DFT results

Sc4Te3S2 (C2/m)
functional: r2SCAN
bulk elastic modulus: 53 GPa